| Formula | Case | Method | Remark | O 1s XPS binding energy shift (initial-state approximation) referenced to the mean of all O sites in the defect-free film [eV] | ΔE<sub>B</sub>(O 1s, initial state) with respect to the same site in the defect-free cell [eV] |
|---|---|---|---|---|---|
| glassy Ga<sub>2</sub>O<sub>3</sub> | O atom (bonded to 3 Ga; 3.68 Å from the defect) at an O vacancy holding one H (charge -1; as H on metal; the missing O was bonded to 3 Ga; nearest metals Ga at 1.4 Å, Ga at 1.5 Å, Ga at 2.6 Å, Ga at 2.8 Å and Ga at 3.4 Å) | r²SCAN | not checked against measurements; a learned potential made the glass; the structure isn't a minimum in HSE06; metals trap two of the electrons; without the cell's charged background, about 0.2 eV higher per unit of positive charge; with the core hole its sign may differ | -0.67 | -0.02 |
| a-In–Ga–Zn–O with cation ratio In:Ga:Zn = 2:1:2 | O atom (bonded to 2 In and 2 Zn; 2.96 Å from the defect) at an O vacancy holding one H (charge +1; as H on metal; the missing O was bonded to 1 Ga and 3 Zn; nearest metals Zn at 2.0 Å, Zn at 2.2 Å, Ga at 2.3 Å, Zn at 2.7 Å and Zn at 3.3 Å) | r²SCAN | not checked against measurements; a learned potential made the glass; without the cell's charged background, about 0.2 eV higher per unit of positive charge; with the core hole its sign may differ | -0.66 | -0.03 |
| amorphous Ga-Zn-O with Ga:Zn = 1:5 | O atom (bonded to 1 Ga and 3 Zn; 3.15 Å from the defect) at an O vacancy (charge 0; the missing O was bonded to 4 Zn; nearest metals Zn at 1.6 Å, Zn at 1.7 Å, Zn at 1.9 Å, Zn at 2.4 Å and Zn at 3.1 Å) | r²SCAN | not checked against measurements; a learned potential made the glass; with the core hole its sign may differ | -0.10 | -0.32 |
| a-In–Ga–Zn–O with cation ratio In:Ga:Zn = 4:1:1 | O atom (bonded to 3 In and 1 Zn; 3.49 Å from the defect) at an O vacancy holding one H (charge -1; as H on metal; the missing O was bonded to 3 In; nearest metals In at 2.0 Å, In at 2.1 Å, In at 2.3 Å, In at 3.1 Å and In at 3.3 Å) | r²SCAN | not checked against measurements; a learned potential made the glass; metals trap two of the electrons, and in HSE06 such forms are almost never as stable as charge +1; includes a lasting rearrangement of the glass; without the cell's charged background, about 0.2 eV higher per unit of positive charge; with the core hole its sign may differ | 0.16 | 0.00 |
| amorphous In-Ga-O with In:Ga = 1:2 | O atom (bonded to 2 Ga; 2.85 Å from the defect) at interstitial H (charge -1; as H on metal; nearest metals Ga at 1.5 Å, In at 2.7 Å, Ga at 2.8 Å, Ga at 3.5 Å and Ga at 3.6 Å) | r²SCAN | not checked against measurements; a learned potential made the glass; usually not the lowest form at this charge; includes a lasting rearrangement of the glass; without the cell's charged background, about 0.2 eV higher per unit of positive charge; with the core hole its sign may differ | -0.61 | 0.21 |
| amorphous In-Ga-O with In:Ga = 3:1 | O atom (bonded to 1 In and 2 Ga; to 2 In and 2 Ga without the defect; 3.70 Å from the defect) at interstitial H (charge +1; as a hydroxyl; nearest metals Ga at 2.4 Å, In at 2.6 Å, In at 2.7 Å, In at 2.9 Å and In at 3.1 Å) | r²SCAN | not checked against measurements; a learned potential made the glass; without the cell's charged background, about 0.2 eV higher per unit of positive charge; with the core hole its sign may differ | 0.03 | 0.14 |
| amorphous In-Ga-Zn oxide (In:Ga:Zn = 1:1:2) | O atom (bonded to 1 In and 2 Zn; 2.78 Å from the defect) at an O vacancy holding one H (charge -1; as H on metal; the missing O was bonded to 2 Ga and 1 Zn; nearest metals Ga at 1.5 Å, Ga at 1.7 Å, Zn at 2.1 Å, Zn at 3.2 Å and Zn at 3.4 Å) | r²SCAN | not checked against measurements; a learned potential made the glass; metals trap two of the electrons, and in HSE06 such forms are almost never as stable as charge +1; without the cell's charged background, about 0.2 eV higher per unit of positive charge; with the core hole its sign may differ | -0.65 | 0.01 |
| a-In–Ga–Zn–O with cation ratio In:Ga:Zn = 10:1:1 | O atom (neighbours Ga at 1.84 Å (which has 4 O), Zn at 1.87 Å (4 O), In at 2.12 Å (5 O); 3.0 Å from the defect) at interstitial H (charge -1; as H on metal; nearest metals In at 1.8 Å, In at 2.8 Å, Zn at 2.9 Å, Ga at 3.2 Å and In at 3.2 Å) | r²SCAN | not checked against measurements; a learned potential made the glass; usually not the lowest form at this charge; includes a lasting rearrangement of the glass; without the cell's charged background, about 0.2 eV higher per unit of positive charge; with the core hole its sign may differ | -0.23 | -0.68 |
| amorphous In-Ga-Zn oxide (In:Ga:Zn = 1:4:1) | O atom (bonded to 1 In and 2 Ga; to 3 Ga without the defect; 3.27 Å from the defect) at an O vacancy holding one H (charge -1; as H on metal; the missing O was bonded to 3 Ga; nearest metals Ga at 1.5 Å, Ga at 2.1 Å, Ga at 2.4 Å, Ga at 3.7 Å and Ga at 3.8 Å) | r²SCAN | not checked against measurements; a learned potential made the glass; metals trap two of the electrons, and in HSE06 such forms are almost never as stable as charge +1; without the cell's charged background, about 0.2 eV higher per unit of positive charge; with the core hole its sign may differ | -0.20 | -0.29 |
| amorphous In-Zn oxide (In:Zn = 5:1) | O atom (bonded to 3 In; 3.16 Å from the defect) at an O vacancy (charge +2; the missing O was bonded to 3 In; nearest metals In at 2.3 Å, In at 2.5 Å, In at 3.0 Å, In at 3.6 Å and In at 3.7 Å) | r²SCAN | not checked against measurements; a learned potential made the glass; includes a lasting rearrangement of the glass; without the cell's charged background, about 0.2 eV higher per unit of positive charge; with the core hole its sign may differ | -0.60 | 0.15 |
| amorphous Ga-Zn-O with Ga:Zn = 1:1 | O atom (bonded to 2 Ga and 1 Zn; 3.41 Å from the defect) at an O vacancy (charge 0; the missing O was bonded to 2 Ga and 1 Zn; nearest metals Ga at 1.6 Å, Zn at 1.7 Å, Ga at 2.8 Å, Zn at 3.0 Å and Ga at 3.2 Å) | r²SCAN | not checked against measurements; a learned potential made the glass; with the core hole its sign may differ | 0.19 | -0.02 |
| amorphous In-Zn-O with In:Zn = 1:5 | O atom (bonded to 4 Zn; 3.05 Å from the defect) at an O vacancy (charge 0; the missing O was bonded to 4 Zn; nearest metals Zn at 1.6 Å, Zn at 1.8 Å, Zn at 1.8 Å, Zn at 2.2 Å and Zn at 2.7 Å) | r²SCAN | not checked against measurements; a learned potential made the glass; it may ionize in a larger cell; with the core hole its sign may differ | 0.07 | 0.10 |